According to CCSD(T)//PBE0-D3(BJ), the gas-phase reaction SiH3(CH2tBu) → SiH2 + neopentane (remark: the same calculation in ωB97M-V missed its lab check) has an enthalpy of activation, ΔH‡, at T = 298 K for one step of 284.0 kJ/mol.
According to HSE, Si adsorbed on free-standing single-layer 2H-MoSe2 (remark: the same atoms are lower as another defect; not checked against measurements) has a binding energy of the free neutral atom to the sheet (positive if bound) of 1.03 eV.
According to r2SCAN on PBEsol geometries, randomly distributed substitutional Si on Hf sites in HfN (space group #225) (5.8 per 100 lattice sites, or 12% of the Hf sites) has an approximate Hf share of the projected DOS at the Fermi level of 80 %, an approximate N share of the projected DOS at the Fermi level of 17 % and an approximate Si share of the projected DOS at the Fermi level of 3 %.
According to r2SCAN+rVV10, a free-standing (101) film of 8 cation layers cut from polar orthorhombic (Pca21) HfO2 (polar axis c, with 1 × (O replaced by NH) on each face per 36 Å² cell) (remark: not checked against measurements; it may have no barrier to the lower form; only metastable) has a polar displacement at the film centre normalised to bulk, projected on the bulk polarisation direction of 61 %, a magnitude of the cation off-centring relative to the anions, parallel to the surface, at the centre of the film of 0.175 angstrom and a polar shift of the cation sublattice against the anion sublattice at the slab center, toward the positive face of 0.079 angstrom.
At the r2SCAN+rVV10 level, polar orthorhombic (Pca21) HfO2 with uncompensated vacancies on 3.12% of the O sites ((111) film at -2% biaxial strain, Hf32O62 cell, uniform polarization reversal with oxygen crossing the cation planes, through Pbcm) (remark: not checked against measurements) shows a ferroelectric switching energy barrier of 130.8 meV per formula unit, a total energy change on polarization reversal with the dopant configuration frozen of 0.0 meV per formula unit, a ½ΔP on switching, c-axis component of 64.6 μC cm⁻² and a spontaneous polarisation normal to the film surface, Ps,⊥ of 38.6 μC cm⁻².
At the PBEsol on r2SCAN geometries level, the (111) coherent twin boundary in Pt (space group #225) (under 3% compressive strain along the plane's normal, counting the work against that constant stress) (remark: not checked against measurements) shows a planar fault energy of 197 mJ/m².
At the HISS level, an O vacancy with added F near the interface of amorphous SiO2 on amorphous InGaZnO4 (model 2) (2.3 Å into the amorphous InGaZnO4 from interface 1) (remark: one site in one model; the defect moves or rebonds away from this site; an unsure charge correction; a lower structure may be missing; not checked against measurements) shows an E_reaction (passivation, F2 reservoir) at EF = E_midgap of amorphous InGaZnO4, negative for exothermic of -1.86 eV and a reaction energy of passivation by HF with release of 1/2 H2, Fermi level at midgap of amorphous InGaZnO4 (negative = exothermic) of 1.18 eV.
At the B2GP-PLYP-D3(BJ)//ωB97X-D3(BJ) level, the gas-phase ion-pair formation e⁻ + Ga(allyl)Me2 → GaMe2⁺ + allyl⁻ + e⁻ (remark: not checked against measurements) shows a 0 K thermochemical threshold energy of 8.00 eV.
According to RPBE//r2SCAN+rVV10, a rearranged form of bare β-Si3N4(0001), after replacing 2 N by 3 O at 5.3 places per nm² (1.50 nm² cell) (remark: a rebuilt layer, which a real surface needn't reach; the slab may be too thin) has a change in the vacuum level from the unmodified surface, with potentials aligned deep in the slab of 1.13 eV.
At the binary-encounter-Bethe (BEB) theory on Hartree-Fock orbitals with an ωB97M-V threshold level, gaseous TiF(NH3) (name: amminefluorotitanium) (remark: not checked against measurements; Hartree-Fock's electronic state may differ from DFT's; a ground state's spin is unsure) shows a total electron-impact ionization cross section Q_ion(8 eV) of 0.858 Å², a total electron-impact ionization cross section Q_ion(10 eV) of 1.51 Å², a total electron-impact ionization cross section Q_ion(12 eV) of 2.10 Å², a total electron-impact ionization cross section Q_ion(15 eV) of 2.82 Å², a total electron-impact ionization cross section Q_ion(20 eV) of 4.15 Å² and a total electron-impact ionization cross section Q_ion(30 eV) of 6.13 Å².
According to transition-state theory on rev-vdW-DF2//r2SCAN+rVV10 (no better than guessing on published processes), the initial uptake of HfCl4 after the inhibitor butyl(dimethylamino)dimethylsilane (100 Pa; a full layer wherever it stays) on bare W(110) versus amorphous Si3N4 with 4.3 NH2 and 4.3 NH per nm² (precursor at 10 Pa) (remark: this method missed its lab check on sticking probabilities; first steps on ideal surfaces, not a film's selectivity; one patch of a glass that a learned potential made; the limits are for a further step that takes 1 s or no time; the slab has a lower form; this approach missed its lab check on selectivity; uptake on Si3N4 may be too high; uptake on W(110) is rough) has a lower limit of the common logarithm of the W(110)-to-Si3N4 uptake-rate ratio at 150 °C of -2.6, a lower limit of the common logarithm of the W(110)-to-Si3N4 uptake-rate ratio at 250 °C of -5.5, a lower limit of the common logarithm of the W(110)-to-Si3N4 uptake-rate ratio at 350 °C of -7.5, an upper bound of log_10(r_W(110)/r_Si3N4), r = uptake rate, at 150 °C of -0.3, an upper bound of log_10(r_W(110)/r_Si3N4), r = uptake rate, at 250 °C of -1.0 and an upper bound of log_10(r_W(110)/r_Si3N4), r = uptake rate, at 350 °C of -1.4.
According to r²SCAN, a vacancy of Ni in amorphous Ni55W45 (mean over sites) (remark: not checked against measurements; a learned potential made the glass; sites were chosen for an easy hop of the host's atom) has a vacancy hopping barrier through exchange with a neighbouring Ni atom of 0.79 eV.